AlHfMg2 (#123)
functional: r2SCAN meta-GGA
cell volume per atom: 19.5 Å³ per atom